First-principles data

| Crystal | Space group | System | Theory | Remark | Result |
|---|---|---|---|---|---|
| TaMoN<sub>2</sub> | P-6m2 | neutral Ta<sub>Mo</sub> center, 36-atom cell, from the pure elements | DFT (LDA) | doubtful: it includes the strain energy of another functional's geometry | formation energy -2.1 eV |
| naquite (FeSi) | - | Co<sub>Fe</sub> center, 25% Co | TPSS | doubtful | net spin moment of the cell 2.994 μB |
| PbBr<sub>2</sub>(100) surface | P4<sub>2</sub>/mnm | 17.6 Å film | HSE06@PBE | doubtful: the step to a band edge, which was taken from another method's bands, may not hold here | ionization energy 7.1 eV |
| Cs2Ca2Br5Cl | I4/mmm | - | DFT (r2SCAN) | - | calculated band gap 5.0 eV |
| PbTiCl3I3 | P3 | - | PET-OMat-S+D3(BJ) (machine-learned potential) | - | bulk modulus 8 GPa |
| Ga<sub>5</sub>InN<sub>6</sub> | R3 | - | TASK | - | calculated widest gap near the Fermi level 2.433 eV; calculated gap between filled and empty levels 2.433 eV |
| InGaSeTe | P-6m2 | - | PBE+D3(BJ) | - | lattice constant a 4.051 Å; lattice constant c 16.71 Å |
| Mg<sub>2</sub>Zn<sub>2</sub>SnSiO<sub>8</sub> | Imm2 | - | DFT (r2SCAN) | - | formation energy -2.3 eV/atom |